* clean Cu2O(111) surface, ordered monolayer of the carboxylic acid C12H22O2 (R-COOH → RCOO* + H*, R = undec-10-enyl, H* on a surface anion), 4.84 molecules per nm², 3 per cell: BEEF-vdW on rev-vdW-DF2 geometries (remark: this kind of calculation missed its lab check; such changes were mostly too negative; a non-stoichiometric surface may be more stable; not every molecule is bonded to the surface; protons moved, so the layer isn't quite the equation's product; includes a rearrangement of the surface) WF shift vs. uncoated substrate (flat-band vacuum-level step) -0.63 eV
* clean Mo(110) single-crystal surface, ordered monolayer of the carboxylic acid C13H26O2 (R-COOH → RCOO* + ½ H2, R = dodecyl), 3.58 molecules per nm², 1 per cell: optB88-vdW on rev-vdW-DF2 geometries (remark: this kind of calculation missed its lab check; such changes were mostly too negative; noisy by about 0.05 eV; a carboxylate has bent over, and binds through its carbon too) WF shift vs. uncoated substrate -0.87 eV
* α-quartz SiO2(0001) with 9.7 geminal silanols per nm², ordered monolayer of the silanetriol C12H25F3O3Si (O-H* + R-Si(OH)3 → O-Si(OH)2R* + H2O, R = 12,12,12-trifluorododecyl), 3.25 molecules per nm², 2 per cell: r²SCAN+rVV10 on rev-vdW-DF2 geometries (remark: this kind of calculation missed its lab check; such changes were mostly too negative; the silanes aren't cross-linked) WF shift vs. uncoated substrate (flat-band vacuum-level step) 1.35 eV
* Si(111):H (1 H per topmost Si), ordered monolayer of the alkene C13H26 (Si-H* + R-CH=CH2 → Si-CH2CH2R*, R = undecyl), 3.13 molecules per nm², 2 per cell: r²SCAN+rVV10 on rev-vdW-DF2 geometries (remark: this kind of calculation missed its lab check; such changes were mostly too negative) WF shift vs. uncoated substrate (flat-band vacuum-level step) -0.61 eV